Hf3Ni2Ge4 (C2/m) was studied in DFT-r2SCAN, where its density of states within about 0.4 eV of the Fermi level equals 0.416 states/eV per atom.

plutonium(III) hydride (P63/mmc) was studied in LDA (VWN) (remark: not the ground state), where its density of states within about 0.4 eV of the Fermi level equals 1.431 states/eV per atom, its spin polarisation near the Fermi level equals 96.46 % and its largest spin moment on one atom equals 4.636 μB.

Within DFT-r2SCAN, MnNi5Se8 (I-4m2) (remark: doubtful) is found to have a density of states within about 0.4 eV of the Fermi level of 0.485 states/eV per atom, a spin polarisation near the Fermi level of -47.43 % and a largest spin moment on one atom of 3.875 μB.

YSc3Zn8 (P3m1) was studied in r2SCAN+rVV10, where its density of states within about 0.4 eV of the Fermi level equals 0.715 states/eV per atom.

Within DFT-r2SCAN, a S substitutional on N (next to 2 Ti and 4 V) in Zr2Ti3V3N4 (Pm) (1 in 8) is found to have a density of states within about 0.4 eV of the Fermi level of 0.626 states/eV per atom.

A W substitutional on Nb (14-fold site) in Nb8N (P42/mnm) (1 in 32) was studied in OFR2, where its density of states within about 0.4 eV of the Fermi level equals 0.863 states/eV per atom.

An Ag substitutional on Mg (next to 3 Mg, 1 Pd and 3 Rh) in Mg6Rh2Pd (P-3m1) (1 in 24) was studied in DFT-PBEsol, where its density of states within about 0.4 eV of the Fermi level equals 0.322 states/eV per atom.

Ru substituting for Ni in Ni3Si (Pm-3m) (1 in 24) was studied in DFT-HSE06, where its density of states within about 0.4 eV of the Fermi level equals 0.452 states/eV per atom.

Within DFT-HSE06, a Bi substitutional on Sn (site 2 of 4) in Au6CuInSn8 (P-3m1) (1 in 24) (remark: doubtful) is found to have a density of states within about 0.4 eV of the Fermi level of 0.299 states/eV per atom.

An As substitutional on Bi in Ti4C3Bi (P63/mmc) (12.5% As) was studied in DFT-r2SCAN, where its density of states within about 0.4 eV of the Fermi level equals 0.449 states/eV per atom.

A Cd substitutional on Ca in CaMg2Au2 (I4/mmm) (1 in 5) was studied in v2-sregTM, where its density of states within about 0.4 eV of the Fermi level equals 0.400 states/eV per atom.

A neutral O interstitial in Mg2YPd3 (P4/mmm) (24-atom cell) was studied in DFT-r2SCAN, where its density of states within about 0.4 eV of the Fermi level equals 0.359 states/eV per atom.

YNi3Si3 (I4/mmm) was studied in HSE03, where its density of states within about 0.4 eV of the Fermi level equals 0.293 states/eV per atom.

A Zn substitutional on Al (next to 6 Al and 6 Co) in Co2NiAl (R3m) (12.5% Zn) was studied in DFT-PBEsol, where its density of states within about 0.4 eV of the Fermi level equals 1.029 states/eV per atom, its spin polarisation near the Fermi level equals -45.06 %, its net spin moment of the cell equals 25.16 μB and its largest spin moment on one atom equals 1.711 μB.

Within DFT-PBEsol, Zr substituting for Yb in YbPdTl (P31m) (1 in 9) (remark: doubtful: the average over energy may be far from the value at the Fermi level itself, and can even change the other way) is found to have a density of states within about 0.4 eV of the Fermi level of 3.623 states/eV per atom.

ZrNb3Ta2Au4 (Amm2) was studied in DFT-PBEsol, where its density of states within about 0.4 eV of the Fermi level equals 0.683 states/eV per atom, its shear modulus (Hill average) equals 68.11 GPa, its Young's modulus (Hill average) equals 182.5 GPa, its highest zone-centre vibration of the computed cell equals 209.4 cm⁻¹, its energy of mixing from Nb2TaAu2 and Zr2TaAu2 in the I4/mmm structure equals -1.752 meV/atom and its Poisson's ratio (Hill average) equals 0.339.

Within TM, a Co substitutional on Ni in MgNi2 (Fd-3m) (1 in 16) is found to have a density of states within about 0.4 eV of the Fermi level of 0.914 states/eV per atom, a spin polarisation near the Fermi level of -9.00 % and a largest spin moment on one atom of 1.312 μB.

Within DFT-r2SCAN, CoHfF6 (Fm-3m) is found to have a density of states within about 0.4 eV of the Fermi level of 0.518 states/eV per atom, a spin polarisation near the Fermi level of -100 % and a largest spin moment on one atom of 2.715 μB.

Within rev-vdW-DF2, a Cs substitutional on Ba in barium silicide (P6/mmm) (6.25% Cs) is found to have a density of states within about 0.4 eV of the Fermi level of 0.470 states/eV per atom.

Within DFT-PBEsol, BaPbTaNbO6 (I4/mmm) is found to have a density of states within about 0.4 eV of the Fermi level of 0.313 states/eV per atom and an energy of mixing from BaPbTa2O6 and BaPbNb2O6 in the P4/mmm structure of -4.910 meV/atom.

Within r2SCAN+SOC, the neutral Si vacancy (site 3 of 3) in Si3CGe2 (Cm) (36-atom cell) is found to have a density of states within about 0.4 eV of the Fermi level of 0.160 states/eV per atom.

Within SCAN+rVV10, Sn substituting for Bi in BiInNi2O6 (R3) (1 in 4) is found to have a density of states within about 0.4 eV of the Fermi level of 0.263 states/eV per atom, a spin polarisation near the Fermi level of 57.14 %, a net spin moment of the cell of 9.005 μB and a largest spin moment on one atom of 1.414 μB.

Sb substituting for Hf (12-fold site) in Hf5Te4 (I4/m) (1 in 15) was studied in DFT-r2SCAN, where its density of states within about 0.4 eV of the Fermi level equals 0.509 states/eV per atom.

Within DFT-PBEsol, a neutral C self-interstitial in Zr6CO (R32) (32-atom cell) is found to have a density of states within about 0.4 eV of the Fermi level of 0.828 states/eV per atom.

Within HSE12, a Mg substitutional on Al in Ti2AlN MAX phase (1 in 8) is found to have a density of states within about 0.4 eV of the Fermi level of 0.303 states/eV per atom.

Within AM05, Fe4Co4Ni5 (I4/m) is found to have a density of states within about 0.4 eV of the Fermi level of 0.957 states/eV per atom, a spin polarisation near the Fermi level of -61.02 % and a largest spin moment on one atom of 2.701 μB.

Within DFT-r2SCAN, Y substituting for Sc (10-fold site) in Sc2PdZn5 (P21/m) (1 in 8) is found to have a density of states within about 0.4 eV of the Fermi level of 0.434 states/eV per atom.

Within DFT-r2SCAN, the neutral Si vacancy (site 3 of 6) in Si5C (P-4m2) (48-atom cell) (remark: doubtful) is found to have a density of states within about 0.4 eV of the Fermi level of 0.122 states/eV per atom.

Ag4Au4Al (Cm) was studied in r2SCAN+SOC, where its density of states within about 0.4 eV of the Fermi level equals 0.283 states/eV per atom and its energy of mixing from Ag8Al and Au8Al in the I4/mmm structure equals -59.03 meV/atom.

Within DFT-r2SCAN, BaMgAu (P-6m2) is found to have a density of states within about 0.4 eV of the Fermi level of 0.735 states/eV per atom.

W substituting for Ta (site 3 of 3) in HfTa3C3 (R3m) (1 in 12) was studied in DFT-r2SCAN, where its density of states within about 0.4 eV of the Fermi level equals 0.354 states/eV per atom.

Within DFT-r2SCAN, a neutral Mo self-interstitial in ordered W0.5Mo1.5C (P2) (24-atom cell) is found to have a density of states within about 0.4 eV of the Fermi level of 0.498 states/eV per atom.